Crystal  Case  Theory  Remark  ΔE_B(N 1s) w.r.t. perfect bulk (initial-state approx., 1 atom, 1.3 Å from defect center) [eV]  ΔE_B(N 1s) w.r.t. perfect bulk (initial-state approx., 1 atom, 2.0 Å from defect center) [eV]  Initial-state N 1s core-level shift (CLS) in binding energy vs. pristine bulk, mean over 2 atoms 2.7 Å from the defect centre [eV]  ΔE_B(N 1s) w.r.t. perfect bulk (initial-state approx., 1 atom, 3.0 Å from defect center) [eV]  ΔE_B(N 1s) w.r.t. perfect bulk (initial-state approx., 1 atom, 3.1 Å from defect center) [eV]  ΔE_B(N 1s) w.r.t. perfect bulk (initial-state approx., 1 atom, 3.4 Å from defect center) [eV]
AlN  Li_Al-Sc_Al associate, charge state -2  r²SCAN  such values missed their lab check  -2.08  -1.64  -1.23  -2.08  -2.06  -0.99